DFT results

bare monoclinic HfO2(-111), surface O atom (bonded to 2 Hf, and to Hf of the adsorbate; level with the adsorbate-free surface's top heavy atom) beside the adsorbed product of the step HfCp(NMe2)3 → Hf(C5H5)(NMe2)2* + NMe2*, coverage 0.76 per nm² | PBEsol ΔSCF on r2SCAN+rVV10 geometries (remark: its lab check passed, but had no case like this; the product may have lower forms) | O 1s core-electron binding energy (CEBE) from the adsorbate-free substrate's vacuum level on a scale anchored to one measured line: 535.39 eV | O 1s CLS relative to the substrate component: -0.26 eV
substitutional Ge on one Al site 5.3 Å below the Al-terminated Al3Ta(110) surface | rev-vdW-DF2 | height of the germanium atom over the uppermost atoms of the pristine surface: -5.33 angstrom | distance of Ge from the ideal lattice position: 0.01 angstrom | distance between Ge and the closest Al atom: 2.71 angstrom | distance between Ge and the closest Ta atom: 2.84 angstrom | atoms-in-molecules (AIM) charge of germanium: -1.17 e | maximum host-atom displacement Δr_max: 0.06 angstrom